Formula	Symmetry	System	Method	Result
Y4AgSe2S	P2/m	-	r2SCAN	CIE 1976 lightness 71; a* coordinate in CIELAB color space -1; b* value 13; chroma C* 13
Sc3In3HfSe8	R-3m, rhombohedral	-	r2SCAN+rVV10	single-crystal elastic constant C11 89.0 GPa; single-crystal elastic constant C12 21.9 GPa; single-crystal elastic constant C13 20.2 GPa; single-crystal elastic constant C33 69.1 GPa; single-crystal elastic constant C44 24.3 GPa; single-crystal elastic constant C14 -8.5 GPa
LuRhF7	P2_1, monoclinic	-	r2SCAN	energy separation between the spin-up and spin-down valence band maxima 0.27 eV; width of the fully spin-polarized energy window above the CBM 1.96 eV
La4AsP2O	Cmcm, orthorhombic	-	r2SCAN+rVV10	formation enthalpy -2.10 eV atom⁻¹
TiTaSn4	I4/mcm, tetragonal	-	r2SCAN	G-modulus 46.6 GPa; Young's modulus E 120 GPa; transverse contraction ratio 0.29; volumetric mass density 8.64 g/cm³; bulk modulus B 95.9 GPa; universal anisotropy index A^U 0.15
Tm3Cu4Sn4	Immm, orthorhombic	-	r2SCAN	real part of the dielectric constant at a wavelength of 633 nm 5.3; ε″(633 nm) 18
Ni4AuS8	F-43m, cubic	197Au Mössbauer spectroscopy	r2SCAN	ΔEQ(Au) 0.00 mm/s
Na4LiPu3O12	Im-3m, cubic	-	r2SCAN	magnetisation μ0M 0.12 T
dolomite-type BaSn(BO3)2	-	-	r2SCAN	O NQCC (absolute value) 4.89 MHz; highest-frequency O NQR line 1.30 MHz
RbYCuBr5	C2/c	-	r2SCAN+rVV10	hole effective mass along [010] 3.3 mₑ; hole effective mass at 2 degrees from the crystallographic a direction 5.8 mₑ; mh* (2° from c*) 20 mₑ
URuGa	P-62m	-	r2SCAN	reflectance at 450 nm 54 %; reflectance at 550 nm 55 %; reflectance at 633 nm 57 %; reflectance at 650 nm 57 %
La10RuAl3	P63/mmc	-	r2SCAN	magnetisation μ0M 0.046 T; spin polarisation P(EF) -4 %
Co3Ir	Pm-3m, cubic	-	r2SCAN	EFG Vzz (Co) 0.62 ×10²¹ V/m²; η of the EFG at Co 0.00; Co NQCC (absolute value) 6.30 MHz; highest-frequency Co NQR line 1.35 MHz; EFG Vzz (Ir) 0.00 ×10²¹ V/m²
Sc4Ni2PdIn	R-3m	-	r2SCAN	ρλ along the worst axis 16.9 ×10⁻¹⁶ Ω m²
Sc3InB4	Pmmm, orthorhombic	-	r2SCAN	interband contribution to ε2 at 0.5 eV 31; interband contribution to ε2 at 0.75 eV 28; interband contribution to ε2 at 1 eV 17; interband contribution to ε2 at 1.25 eV 13; interband contribution to ε2 at 1.5 eV 16; interband contribution to ε2 at 2 eV 14
La2Mg6Ag	C2/m, monoclinic	-	r2SCAN	EFG Vzz (La) -5.73 ×10²¹ V/m²; η of the EFG at La 0.47; La NQCC (absolute value) 28.5 MHz; highest-frequency La NQR line 5.98 MHz; EFG Vzz (Ag) -5.97 ×10²¹ V/m²; η of the EFG at Ag 0.39